Computed values

Task: estimate the r2SCAN+rVV10 result for monoclinic AgBiOCl$_{2}$ [P2$_{1}$/m].
Answer: bulk modulus 56 GPa

Task: estimate the r²SCAN result for cubic V$_{2}$MoZn [Fm-3m].
Answer: formation energy -0.1 eV/atom